Computed values

Formula; Space group; Method; Result
S4SnSr3; I4/mmm, #139; r²SCAN+rVV10 shifted to the HSE06 gap; "refractive index at long wavelengths 2.71; electronic permittivity 7.35; refractive index at 589 nm 2.97; birefringence at long wavelengths 0.425; birefringence at 589 nm 0.572; onset of direct absorption at 1 per μm 1.46 eV"
AgIO3; Pbca; r²SCAN+rVV10; "bulk over shear modulus 2.78; longitudinal sound speed 3.23 km/s; transverse sound speed 1.59 km/s; mean sound speed 1.79 km/s; Debye temperature 216 K; minimum lattice thermal conductivity 0.59 W/(m K)"